rev-vdW-DF2 on r²SCAN+rVV10 geometries predicts that one K atom on free-standing monolayer h-BN with a six-atom hole (one ring) whose 6 rim atoms each carry one H (remark: not checked against measurements) has a barrier to pass through the sheet from where it lands of 1.70 eV. r2SCAN predicts that an O atom (bonded to 2 In and 1 Ga; to 2 In, 1 Ga and 1 Zn without the defect; 2.88 Å from the defect) at an O vacancy holding one H (charge +1; as H on metal; the missing O was bonded to 1 In, 2 Ga and 1 Zn; nearest metals Zn at 2.0 Å, Ga at 2.2 Å, In at 2.3 Å, Zn at 3.3 Å and Ga at 3.4 Å) in glassy InGaZnO4 (remark: not checked against measurements; a learned potential made the glass; includes a lasting rearrangement of the glass; without the cell's charged background, about 0.2 eV higher per unit of positive charge; with the core hole its sign may differ) has an initial-state O 1s binding-energy shift (relative to its element's mean in the defect-free film) of 0.42 eV and an initial-state O 1s binding-energy shift (relative to the same atom without the defect) of 0.26 eV. ωB97M-V//r²SCAN+rVV10 gives the etch reaction CuI(s) + pyridine(g) → CuI(py)(g) (py = pyridine) of bulk crystalline CuI (space group F-43m) (remark: only r2SCAN+rVV10 has a lab check's verdict) an overall reaction energy per atom removed of 0.67 eV. LAK on r²SCAN geometries gives an In atom (bonded to 6 O; 2.89 Å from the defect) at interstitial H (charge -1; as a hydroxyl; nearest metals Zn at 2.5 Å, Ga at 2.9 Å, In at 2.9 Å, Ga at 2.9 Å and In at 3.0 Å) in a-In–Ga–Zn–O with cation ratio In:Ga:Zn = 3:1:2 (remark: such values missed their lab check, which had only other elements; a learned potential made the glass; it may ionize in a larger cell; metals trap two of the electrons, and in HSE06 such forms are almost never as stable as charge +1) a quadrupole coupling C_Q of ¹¹⁵In of -115 MHz.